First-principles data

Formula & System & Theory & Remark & Zinc-67 quadrupolar coupling C_Q [MHz] \\
\hline
amorphous InGaZnO$_4$ generated with a cooling rate of 3 K/ps & Zn atom (bonded to 4 O; 3.65 Å from the defect) at an O vacancy holding one H (charge -1; as H on metal; the missing O was bonded to 2 Ga and 1 Zn; nearest metals Zn at 1.4 Å, Ga at 1.4 Å, Ga at 2.0 Å, Zn at 3.4 Å and Zn at 3.7 Å) & LAK on r2SCAN geometries & such values missed their lab check; a learned potential made the glass; it may ionize in a larger cell; metals trap two of the electrons, and in HSE06 such forms are almost never as stable as charge +1 & 28.1 \\